First-principles data

With DFT (PBEsol), we obtain for a (010)-oriented VWSi4 surface in Cmmm (d_slab = 3.9 Å) a mean distance to the nearest neighbour of 2.473 Å, a distance between the film's outermost nuclei of 2.435 Å and a shortest distance between two atoms of 2.435 Å.
Calculations on a (110)-oriented CoPd2Ni surface in Pmm2 (d_slab = 6.4 Å) with RPBE (remark: doubtful: it includes the strain energy of another functional's geometry) yield a surface energy of 1.21 J/m².
With DFT (PBEsol), we obtain for ZrSi2 in P2_1/m a lattice constant a of 3.675 Å, a lattice constant b of 3.662 Å, a lattice constant c of 7.511 Å, a density of 4.995 g/cm³, a mean distance to the nearest neighbour of 2.566 Å and a mean distance from Si to its 6 nearest neighbours of 2.632 Å. Experiment gives ZrSi2 (C49, Cmcm) a density of 4.9 g/cm³ (x-ray).
With DFT (PBE), we obtain for Mg2SO in P4/mmm an energy of mixing from MgO and MgS in the Fm-3m structure of 353.8 meV/atom.
With LDA+SOC, we obtain for a (11-20)-oriented VGe2Sb surface in R3m (d_slab = 3.6 Å) an ionization potential of 4.94 eV.
Calculations on V_Si[0] (next to 1 Si and 3 Sn) in SnSi3 in P-6m2 (supercell size: 32 atoms, chemical potential limit: Si-rich) with LAK (remark: doubtful: it includes the strain energy of another functional's geometry) yield a formation energy of 1.28 eV.
Calculations on a (001)-oriented SnGeO4 surface in P2_1/c (d_slab = 9.9 Å) with SevenNet-l3i5 (machine-learned potential) yield a surface energy of 1.11 J/m².
Calculations on TiVO4 in I-4m2 with DFT (PBE) yield a net magnetic moment of 0.17 μB per atom.
Calculations on V_Ni[0] in RuNiAl2 in P4/mmm (in-plane strain: -3% biaxial, plane: (001), cell size: 32 atoms, μi = μi(pure element)) with SevenNet-0 (machine-learned potential) yield a formation energy of 1.19 eV.
Calculations on TlPbBr3 in Pnma with revPBE (remark: doubtful: it includes the strain energy of another functional's geometry) yield a formation energy of -0.94 eV per atom.
Calculations on the (110) surface of RuNiAl3 in I4mm (4.4 Å film) with DFT (PBE) yield a computed band gap of 0.00 eV.
Calculations on Al_Ga[0] (site 1 of 6) in Ga6AlAs6Sb in P1 (28-atom host supercell, chemical potentials taken from the elemental phases) with DFT (PBEsol) (remark: doubtful) yield a formation energy of -0.17 eV.
Calculations on MgZnO2 in C2/m with MACE-MPA-0+D3(BJ) (machine-learned potential) yield a formation energy of -2.23 eV per atom.
With DFT (PBE), we obtain for V_Sc[0] in Sc2AlN3 in I4/mmm (supercell size: 30 atoms) (remark: doubtful: the moment doesn't fit the electron count, so bands are partly filled on this k-mesh) a net spin moment of the cell of 0.530 μB and a largest spin moment on one atom of 0.081 μB.
Calculations on a (010)-oriented TiSnO4 surface in Cmmm (d_slab = 10.1 Å) with DFT (PBE) yield a mean distance to the nearest neighbour of 1.980 Å, a distance between the film's outermost nuclei of 9.063 Å and a shortest distance between two atoms of 1.860 Å.
With DFT (PBE), we obtain for a (111)-oriented L12 Ni3Fe surface in Pm-3m (d_slab = 8.2 Å) a surface energy of 1.99 J/m².
With DFT (PBEsol), we obtain for the (001) surface of rock-salt TiN in Fm-3m (8.5 Å film) a density of states within about 0.2 eV of the Fermi level of 0.531 states/eV per atom.
Calculations on GaAl3As2Sb2 in Pm with DFT (PBEsol) yield a bulk modulus of 61 GPa.
With r2SCAN meta-GGA, we obtain for AgBiCr2O8 in I-4 (remark: doubtful: it includes the strain energy of another functional's geometry) a formation energy of -1.54 eV per atom.
Calculations on a (110)-oriented GaAs surface (d_slab = 10.2 Å) with HSE06@PBE yield a computed band gap of 1.40 eV. In the lab, bulk GaAs (zincblende, F-43m) shows a band gap of 1.4 eV.
Calculations on MoSn2S6 in R-3 with DFT-LDA yield a volume of 20.1 Å³ per atom.
Calculations on a (110)-oriented slab of In2TeSe (approx. thickness: 9 Å, orientation: {100} (parent cubic basis), substitution: La for outermost In) with r2SCAN+SOC yield a density of states within about 0.2 eV of the Fermi level of 0.308 states/eV per atom.
Calculations on a (110)-oriented rock-salt PbSe surface in Fm-3m (d_slab = 17.4 Å) with DFT (PBE) (remark: doubtful: it includes the strain energy of another functional's geometry) yield a surface energy of 0.31 J/m².
Calculations on the (001) surface of rutile-type CaBr2 in P42/mnm (4.4 Å film) with HSE06 hybrid DFT yield an electron affinity of 2.31 eV.